When HfZr2Ta3Mn6 (Cmmm) is calculated with PBEsol (remark: doubtful: it relaxed to a cell whose proportions differ from the given one's by over 8%), the bulk elastic modulus is 207 GPa.
When Li3H2F (Immm) is calculated with PBEsol, the bulk elastic modulus is 46 GPa.
When Al2GeS (I-42d) is calculated with PBEsol, the bulk elastic modulus is 66 GPa.
We ran MACE-MPA-0 (machine-learned potential) on NbV7Ru4 (Cm) and found that its bulk elastic modulus is 259 GPa.